Computed values

crystal	space group	case	theory	result
W3MoGe3Si5	P4mm	+2.4% biaxial strain in the (001) plane, other dimensions held	PET-OMAD-S (machine-learned potential)	energy relative to the unstrained cell 22.63 meV/atom; mean in-plane stress, positive in tension 10.29 GPa
In3Ga2As5	Cm	-3% biaxial strain in the (100) plane, other dimensions held	PBE	energy relative to the unstrained cell 22.47 meV/atom; mean in-plane stress, positive in tension -4.473 GPa
CdHgS2	P-4m2	-2.25% biaxial strain in the (001) plane	MACE-MPA-0 (machine-learned potential)	energy relative to the unstrained cell 3.231 meV/atom; mean in-plane stress, positive in tension -0.867 GPa
MoSSe	-	two-dimensional crystal, ε_biax = +3% in plane	PBEsol	energy relative to the unstrained cell 23.96 meV/atom; mean in-plane stress, positive in tension 4.201 N/m
Al2CS	R3m	+1% uniaxial strain along [1-100], other dimensions held	PET-OMAD-S (machine-learned potential)	energy relative to the unstrained cell 1.055 meV/atom; uniaxial stress, positive in tension 2.171 GPa
magnesium zinc oxide MgZnO₂	R3̄m, #166	-4.5% (0001) biaxial strain	rev-vdW-DF2	energy relative to the unstrained cell 46.99 meV/atom; mean in-plane stress, positive in tension -18.10 GPa
indium scandium nitride InScN₂	P3m1, #156	uniaxially strained by +2% along [11̄00], zero transverse strain	PBEsol	energy relative to the unstrained cell 3.856 meV/atom; uniaxial stress, positive in tension 4.386 GPa
lead zirconium oxide PbZrO₃	Amm2, #38	under +1.12% shear between [001] and [010]	PET-OMAD-S+D3(BJ) (machine-learned potential)	energy relative to the unstrained cell 0.237 meV/atom; shear stress 0.453 GPa